Computed values

[r2SCAN] ordered BaSe0.75Te0.25 [I4/mmm, tetragonal], +1% uniaxial deformation along [110], cell otherwise fixed (remark: without LO-TO splitting): top zone-centre optical mode = 129 cm⁻¹
[r2SCAN] Lu2CuO4 [Cmce, orthorhombic], lattice parameters set to La2CuO4 values (remark: without LO-TO splitting): top zone-centre optical mode = 557 cm⁻¹